{"compound": "La4MnSe7", "space_group": "Cm, #8", "method": "r2SCAN+rVV10", "bulk modulus [GPa]": 57}
{"compound": "Ni3VS4", "space_group": "P-43m, #215", "method": "r²SCAN", "permittivity at 633 nm (ε1)": 11, "permittivity at 633 nm (ε2)": 7.6}
{"compound": "LiTl2Np3O12", "space_group": "R-3m", "method": "r2SCAN shifted to the HSE06 gap + spin-orbit coupling", "refractive index at 589 nm (across c)": 2.44, "refractive index at 589 nm (along c)": 2.17}
{"compound": "C15H15N3OS", "space_group": "P-1, #2", "method": "r2SCAN+rVV10", "electrons per atom (filled shells, N 2p)": 3.5, "band centre from the valence band top (filled shells, N 2p) [eV]": -6.01, "electrons per atom (filled shells, S 3p)": 4.4, "band centre from the valence band top (filled shells, S 3p) [eV]": -1.35}
{"compound": "SbPSe3", "space_group": "Pnma, #62", "method": "r2SCAN+rVV10", "formation energy [eV/atom]": -0.11}
{"compound": "MnCoIrSn", "space_group": "F-43m", "method": "r²SCAN", "remark": "metallic, and in good metals electrons carry most of the heat", "bulk over shear modulus": 2.54, "longitudinal sound speed [km/s]": 4.83, "transverse sound speed [km/s]": 2.46, "mean sound speed [km/s]": 2.75, "Debye temperature [K]": 335, "minimum lattice thermal conductivity [W/(m K)]": 0.91}
{"compound": "Na2Ni(SeO3)2", "space_group": "P-3, #147", "method": "r2SCAN+U", "formation energy [eV/atom]": -1.33}
{"compound": "NaAg2Bi3Se6", "space_group": "C2/m, #12", "method": "r2SCAN+rVV10", "field gradient Vzz (Na) [×10²¹ V/m²]": 0.115, "field gradient's asymmetry (Na)": 0.05, "quadrupole coupling size (Na) [MHz]": 0.289, "highest NQR line (Na) [MHz]": 0.144, "field gradient Vzz (Ag) [×10²¹ V/m²]": -0.48, "field gradient's asymmetry (Ag)": 0.95}
{"compound": "Fr2LiPuI6", "space_group": "Fm-3m, #225", "method": "r2SCAN+rVV10", "volume [Å³/atom]": 43.3}
{"compound": "IrZn2Al", "space_group": "I4/mmm, #139", "method": "r²SCAN", "interband ε2 (3 eV)": 17, "interband ε2 (5 eV)": 13}
{"compound": "TiCu4Zn", "space_group": "Pmmm, #47", "method": "r²SCAN", "plasma frequency [eV]": 5.57, "rms Fermi velocity [×10⁵ m/s]": 5.66, "resistivity times mean free path [×10⁻¹⁶ Ω m²]": 9.34, "lowest plasma frequency [eV]": 4.69, "highest plasma frequency [eV]": 6.37, "resistivity times mean free path along best axis [×10⁻¹⁶ Ω m²]": 6.91}
{"compound": "Na3LiNp2S6", "space_group": "C2/m", "method": "r²SCAN", "energy above hull [meV/atom]": 0.0, "cohesive energy [eV/atom]": 4.34, "density [g/cm³]": 4.57, "formation energy with spin-orbit coupling [eV/atom]": -1.735}
{"compound": "Pd2PtZn", "space_group": "P4/mmm, #123", "method": "r²SCAN", "reflectance (450 nm) [%]": 56, "reflectance (550 nm) [%]": 59, "reflectance (633 nm) [%]": 64, "reflectance (650 nm) [%]": 65}
{"compound": "Co2OF3", "space_group": "Cmcm", "method": "r2SCAN+U", "site moments (O) [μB]": 0.34}
{"compound": "TiMnFeGa", "space_group": "F-43m, #216", "method": "r²SCAN", "absorption of a small sphere in water (400 to 700 nm) [μm²/μm³]": 14, "absorption of a small sphere in water (700 to 1350 nm) [μm²/μm³]": 5.9}
{"compound": "Y2Pt5Cu2Au", "space_group": "P4/mbm, #127", "method": "r²SCAN", "mean Bader basin volume (Y) [Å³]": 13.6, "mean Bader basin volume (Pt) [Å³]": 19.9, "mean Bader basin volume (Cu) [Å³]": 11.3, "mean Bader basin volume (Au) [Å³]": 19.1}